Calculated properties

Q: What does rVV10 give for the (100) surface plane of Co2 Si2 Th1 (I4/mmm) (4.0 Å film)?
A: The density of states within about 0.2 eV of the Fermi level is 0.576 states/eV per atom and the largest spin moment on one atom is 0.000 μB.

Task: estimate the PBEsol result for B4 Co2 Mo1 (Immm).
Answer: density of states within about 0.2 eV of the Fermi level 0.275 states/eV per atom

Task: estimate the r2SCAN result for the (100) surface plane of Al1 Sb1 (I-4m2) (8.2 Å film).
Answer: density of states within about 0.2 eV of the Fermi level 0.419 states/eV per atom

Task: estimate the PBE result for the (001) surface of S (Cmmm) (15.5 Å film).
Answer: density of states within about 0.2 eV of the Fermi level 0.526 states/eV per atom